Calculated properties

At the AM05 level, LaYO3 (space group P21/m) shows a calculated band gap of 4.02 eV.
According to PBE, the (11-20) facet of ordered Cd0.5Mg0.5Te (space group P3m1) (7.0 Å thin film) has a calculated band gap of 2.10 eV.
According to HSE06, the (110) surface of InN (space group F-43m) (10.6 Å film) has a calculated band gap of 1.06 eV. As measured, bulk InN (zincblende, F-43m) has a band gap of 0.61 eV (direct).
According to PBEsol, YScInN3 (space group Imm2) has a calculated band gap of 1.09 eV.